Simulation summary

At the r²SCAN level, the point defect Ge_B (site 2 of 3) in AlB5N6 (C2) (1/20 substitution) shows a calculated widest DOS gap near the Fermi level EF of 3.682 eV and a calculated E_gap (HOMO-LUMO) of 0.000 eV.
According to r²SCAN, As substituting for Bi (next to 1 Sb and 5 Se) in Bi3SbSe3 (P21/m) (1 in 12) has a lattice constant a of 8.991 Å, a cell parameter along the b axis of 4.268 Å, a cell length c of 12.31 Å, an average distance from the dopant site to its 6 nearest neighbors of 2.948 Å and a change in cell volume per atom of 2.175 %.